DFT results

Formula & Symmetry & System & Method & Remark & IP [eV] \\
\hline
CuVO₃(010) & Cm, no. 8 & 6.3 Å thick film & DFT-LDA & - & 5.40 \\
SnSe₂ (tin diselenide) & R-3m, no. 166 & atomically thin sheet, N = 2 layers & r2SCAN+D3(BJ) & - & 6.31 \\
Ge₂PtS₂Te₂ & C2/m, no. 12 & atomically thin sheet, N = 2 layers & HSE06+D3 & - & 5.99 \\
MgAu₂F₈ & C2/m, no. 12 & atomically thin sheet, 1 monolayer & HSE06+D3 & - & 9.62 \\
Hf₂TiS₆ & - & neutral V_S in a sheet, 36 atoms per supercell & HISS & - & 7.00 \\
CdAs₂ (cadmium diarsenide) & P4₁2₁2, no. 92 & (100) face, 8.4 Å thick film & DFT-LDA & - & 4.64 \\
TaO₂ (tantalum dioxide) & P2₁/c, no. 14 & (010) face, 9.6 Å thick film & vdW-DF2 & - & 5.11 \\
AgP2BiSe6 & R-3 & sheet, 2 layers & rev-vdW-DF2 & - & 5.67 \\
C₂N₂H₅Cl & Cmc2₁, no. 36 & atomically thin sheet, N = 3 layers & rev-vdW-DF2 & doubtful & 7.36 \\
B₂CS(110) & I-42d, no. 122 & 7.3 Å thick film & r2SCAN+rVV10 & - & 5.20 \\
LaTlI & - & sheet & HSE & - & 4.19 \\
Cs₂HgClBr₃(100) & Immm, no. 71 & 13.6 Å thick film & GGA-PBEsol & - & 5.38 \\